Calculated properties

1. CrF$_6$Mg (P312): r2SCAN+U E(VB) − E(VB−1) in the spin channel of the valence-band maximum 0.06 eV
2. K$_2$MnS$_2$ (Ibam): r2SCAN+rVV10 E(VB) − E(VB−1) in the spin channel of the valence-band maximum 0.00 eV
3. Br$_4$FeH (Cc): r2SCAN+U+rVV10 E(VB) − E(VB−1) in the spin channel of the valence-band maximum 0.01 eV
4. CoF$_6$Zn (P$\bar{3}$1c): r2SCAN+U E(VB) − E(VB−1) in the spin channel of the valence-band maximum 0.00 eV
5. CoF$_6$GaNa (P$\bar{3}$1c): r2SCAN+U E(VB) − E(VB−1) in the spin channel of the valence-band maximum 0.00 eV, splitting between the highest spin-up and highest spin-down valence states 0.88 eV
6. Pr2NiZrO6 (P21/c): r2SCAN+U E(VB) − E(VB−1) in the spin channel of the valence-band maximum 0.00 eV
7. KFe2O4(O2) (P-1): r2SCAN+U E(VB) − E(VB−1) in the spin channel of the valence-band maximum 0.00 eV
8. GdKMnSe$_3$ (Cmcm): r2SCAN+rVV10 E(VB) − E(VB−1) in the spin channel of the valence-band maximum 0.00 eV
9. AgF$_4$Pd (P2$_1$/c): r²SCAN E(VB) − E(VB−1) in the spin channel of the valence-band maximum 0.00 eV
10. Br$_6$CsW (C2/c): r2SCAN+U+rVV10 E(VB) − E(VB−1) in the spin channel of the valence-band maximum 0.25 eV
11. As$_2$Fe$_2$H$_2$O$_{10}$Pb (C2/m): r2SCAN+U E(VB) − E(VB−1) in the spin channel of the valence-band maximum 0.09 eV
12. CrPm$_6$S$_{14}$Si$_2$ (P1): r²SCAN E(VB) − E(VB−1) in the spin channel of the valence-band maximum 1.21 eV
13. MnPt3Se8 (R-3m): r2SCAN+rVV10 E(VB) − E(VB−1) in the spin channel of the valence-band maximum 0.18 eV
14. Np$_2$O$_2$S (P$\bar{3}$m1): r²SCAN E(VB) − E(VB−1) in the spin channel of the valence-band maximum 0.00 eV
15. MnO$_4$Se (Cmcm): r2SCAN+U E(VB) − E(VB−1) in the spin channel of the valence-band maximum 0.40 eV
16. Ca$_2$Cl$_9$Cs$_3$In (P$\bar{3}$m1): r2SCAN+rVV10 E(VB) − E(VB−1) in the spin channel of the valence-band maximum 2.97 eV